DFT (PBEsol) predicts that tetragonal Hf1 Sc1 Zr2 (No. 123) has a θD from the mean sound velocity of 275.7 K.
DFT (PBEsol) gives orthorhombic Cr1 In2 O8 Sb1 (No. 65) a θD from the mean sound velocity of 515.3 K.
DFT (r2SCAN) predicts that orthorhombic Hf6 In3 Nb2 W1 (No. 65) has a θD from the mean sound velocity of 269.7 K.
DFT (PBEsol) predicts that orthorhombic Nb2 Pd1 Si2 (No. 71) has a θD from the mean sound velocity of 514.1 K.
PET-OMAD-S (machine-learned potential) predicts that orthorhombic As4 In6 P1 Sb1 (No. 25) has a θD from the mean sound velocity of 228.4 K.
DFT (PBEsol) gives monoclinic Cd1 Cu1 Ga1 S3 (No. 8) a θD from the mean sound velocity of 296.9 K.
DFT (PBEsol) predicts that rhombohedral Au1 Ba1 In1 Zn1 (No. 160) has a θD from the mean sound velocity of 171.5 K.
DFT (PBEsol) gives orthorhombic Hf1 Si1 W1 (No. 62) a θD from the mean sound velocity of 385.0 K.
DFT (PBEsol) predicts that TiSi2C3 (I-4m2) has a θD from the mean sound velocity of 723.1 K.
DFT-LDA gives ScIr2In (Fm-3m) a θD from the mean sound velocity of 298.8 K.
DFT (PBEsol) predicts that HfGeO4 (Pmmm) has a θD from the mean sound velocity of 547.2 K and a hole effective mass mh* harmonically averaged over directions of 1.967 m₀.
DFT (PBEsol) predicts that Sc2HfO5 (C2/c) has a θD from the mean sound velocity of 518.3 K.
DFT (PBEsol) predicts that tetragonal Se1 Te4 Zn5 (No. 82) has a θD from the mean sound velocity of 232.8 K.
DFT (PBEsol) gives orthorhombic C1 Hf2 N2 Ta2 (No. 44) a θD from the mean sound velocity of 459.4 K.
DFT (r2SCAN) predicts that orthorhombic F2 Sr1 (No. 62) has a θD from the mean sound velocity of 343.3 K. As measured, F2 Sr1 (Fm-3m) has a Debye temperature of 380 K.
DFT (PBEsol) predicts that monoclinic Ca1 Mg3 N4 Sn1 (No. 8) has a θD from the mean sound velocity of 499.3 K.
PET-OMAD-S (machine-learned potential) predicts that Li2Pb2Se3 (C2/m) has a θD from the mean sound velocity of 166.4 K.
DFT (PBEsol) gives orthorhombic C2 Ca1 Ru2 (No. 70) a θD from the mean sound velocity of 444.8 K.
DFT (PBEsol) gives Rb2Mg2PBi (P4mm) a θD from the mean sound velocity of 203.2 K.
DFT (r2SCAN) gives tetragonal In1 N2 Y1 (No. 141) a θD from the mean sound velocity of 527.2 K.
DFT (PBEsol) predicts that Sc2SeP (R3m) has a θD from the mean sound velocity of 465.7 K.
DFT (PBEsol) predicts that rhombohedral O6 Pb1 Sc2 Ti1 (No. 146) has a θD from the mean sound velocity of 463.0 K.
DFT (PBEsol) gives rhombohedral Ag1 La1 Ni1 Zn1 (No. 160) a θD from the mean sound velocity of 230.6 K.
PET-MAD-S 1.6 (machine-learned potential) gives tetragonal Al1 Ba1 Ga2 Si1 (No. 107) a θD from the mean sound velocity of 290.1 K.
HSEsol gives Sr3AsClBr2 (P4/mmm) a θD from the mean sound velocity of 245.2 K.
DFT (PBEsol) gives rhombohedral Cd2 Mg1 Te5 Zn2 (No. 160) a θD from the mean sound velocity of 181.5 K.
optPBE-vdW gives tetragonal Fe2 Mn1 Ru1 (No. 139) a θD from the mean sound velocity of 562.8 K.
DFT (PBEsol) predicts that NaMgBN2 (I-4m2) has a θD from the mean sound velocity of 398.1 K.
DFT (PBEsol) predicts that trigonal Mg4 S7 Se1 Zn4 (No. 156) has a θD from the mean sound velocity of 317.7 K.
DFT (PBEsol) gives W3Ir5 (Amm2) a θD from the mean sound velocity of 430.0 K.
DFT (PBEsol) gives tetragonal Mg2 Sn1 Ti1 (No. 123) a θD from the mean sound velocity of 404.9 K.
DFT (r2SCAN) gives NbPd (P4/mmm) a θD from the mean sound velocity of 357.5 K.